DFT results

When Ni5PdIn9 [P31m] is calculated with HSE12s, the theoretical E$_{gap}$ is 0.00 eV.
We ran HSEsol on a 2D sheet of ordered PbS$_{0.5}$Se$_{0.5}$ (-1.6% biaxial strain in its plane) and found that its theoretical E$_{gap}$ is 1.74 eV.